In3ScO6 [R-3] (R-3-type order, 50% pairs of dissimilar atoms) was studied in DFT (PBE), where its me* equals 0.26 m_e.

Within DFT (PBEsol), Sn6O [P-31m] (pressure: 4 GPa) is found to have an average volume per atom of 22.2 Å³/atom.

Cs2LiBiBr6 [Fm-3m] (-0.5% uniaxial strain along [111]) was studied in MACE-MPA-0 (machine-learned potential), where its ΔE vs. the undeformed cell equals 0.062 meV/atom and its tension-positive uniaxial stress equals -0.110 GPa.

Within DFT (PBE), Lu2FeC4 [Ibam] is found to have a largest on-site spin moment of 0.000 μB.

Within PET-OMAD-S (machine-learned potential), ordered In0.75Ga0.125Al0.125N [Pm] is found to have an incompressibility of 141 GPa.

Within DFT (PBEsol), ZrSnSi2O8 [Immm] is found to have an a-axis length of 5.887 Å, a lattice parameter b of 6.360 Å, a c of 6.495 Å, a D_calc of 5.382 g cm⁻³, a ⟨dNN⟩ of 1.845 Å and a shortest bond length from Zr to its first coordination sphere of 2.043 Å.

ordered Na2Mg0.5Cd0.5 [I422] was studied in DFT-LDA, where its electronic density of states near the Fermi level (within about 0.2 eV) equals 0.468 states/eV per atom.

In the lab, Pb (Fm-3m) shows a shear modulus of 5.5 GPa (typical value). In the lab, Pb (fcc, Fm-3m) shows a Young's modulus of 16 GPa (298 K). hcp lead [P63/mmc] was studied in r2SCAN meta-GGA, where its electronic density of states near the Fermi level (within about 0.2 eV) equals 0.554 states/eV per atom, its G_VRH equals 8.52 GPa, its Young's modulus (Voigt–Reuss–Hill average) equals 23.99 GPa, its elastic stiffness c11 equals 62.28 GPa, its elastic stiffness c12 equals 40.97 GPa and its elastic stiffness c13 equals 33.20 GPa.